Formula; Space group; System; Theory; Result
Hf₂Ti₃VN₆; Pm; fluorine at the nitrogen position (F_{N}) (next to 2 Hf, 2 Ti and 2 V), 1 in 12; PBEsol+DMFT; "largest lasting moment of a d shell in the paramagnet 1.991 μB; largest instantaneous moment of a d shell 2.451 μB"
A-site-ordered perovskite CaPd₃V₄O₁₂; -; gallium at the vanadium position (Ga_{V}), 1 in 8; PBEsol+DMFT; "largest lasting moment of a d shell in the paramagnet 0.825 μB; largest instantaneous moment of a d shell 1.623 μB"
ordered Ta₂W₀.₅Mo₀.₅; P4/mmm; (110) slab, 4.5 Å film; PBEsol+DMFT; "largest lasting moment of a d shell in the paramagnet 0.110 μB; largest instantaneous moment of a d shell 1.742 μB; mass enhancement of the quasiparticles 1.013"
Fe4Pt5Ni; P4/mmm; Mn substituting for Pt (site 3 of 3), 20% Mn; PBEsol+DMFT; "largest lasting moment of a d shell in the paramagnet 3.502 μB; largest instantaneous moment of a d shell 3.686 μB"
LaCoPO; P4/nmm; (100) surface, 5.8 Å film; PBEsol+DMFT; "largest lasting moment of a d shell in the paramagnet 0.148 μB; largest instantaneous moment of a d shell 1.401 μB; mass enhancement of the quasiparticles 1.318"
Cd₄FeOSe₄; I4̄; (100) slab, 13.6 Å film; PBEsol+DMFT; "largest lasting moment of a d shell in the paramagnet 3.408 μB; largest instantaneous moment of a d shell 3.468 μB"
FeCo₆Ni₂; Immm; (001) slab, 10.5 Å film; PBEsol+DMFT; "largest lasting moment of a d shell in the paramagnet 2.067 μB; largest instantaneous moment of a d shell 2.505 μB"
NbV₃Mo₂Si₂; Pmm2; -; PBEsol+DMFT; "largest lasting moment of a d shell in the paramagnet 0.190 μB; largest instantaneous moment of a d shell 1.865 μB; mass enhancement of the quasiparticles 1.209"
BaRuPtO₆; P312; (112̄0) slab, 10.5 Å film; PBEsol+DMFT; "largest lasting moment of a d shell in the paramagnet 2.115 μB; largest instantaneous moment of a d shell 2.504 μB"
RuNbO4; P-421m; (001) surface, 11.5 Å film; PBEsol+DMFT; "largest lasting moment of a d shell in the paramagnet 0.596 μB; largest instantaneous moment of a d shell 1.488 μB; mass enhancement of the quasiparticles 2.176"
YRh2B2C; I4/mmm; (100) surface, 3.7 Å film; PBEsol+DMFT; "largest lasting moment of a d shell in the paramagnet 0.058 μB; largest instantaneous moment of a d shell 1.193 μB; mass enhancement of the quasiparticles 1.065"
Mn₂Bi₃; -; (0001) slab, about 9 Å thick, with Re for the outermost Mn; PBEsol+DMFT; "largest lasting moment of a d shell in the paramagnet 3.192 μB; largest instantaneous moment of a d shell 3.393 μB"
Y₃Fe₂B₂N₃; I4/mmm; -; PBEsol+DMFT; "largest lasting moment of a d shell in the paramagnet 1.022 μB; largest instantaneous moment of a d shell 1.973 μB"
MnBiNbO₅; P1; lead at the bismuth position (Pb_{Bi}), 1 in 4; PBEsol+DMFT; "largest lasting moment of a d shell in the paramagnet 4.830 μB; largest instantaneous moment of a d shell 4.848 μB"
Fe₄CoGa; Cm; -; PBEsol+DMFT; "largest lasting moment of a d shell in the paramagnet 2.094 μB; largest instantaneous moment of a d shell 2.494 μB"
Fe₄Pt₅Pd; P4/mmm; -; PBEsol+DMFT; "largest lasting moment of a d shell in the paramagnet 2.698 μB; largest instantaneous moment of a d shell 2.894 μB"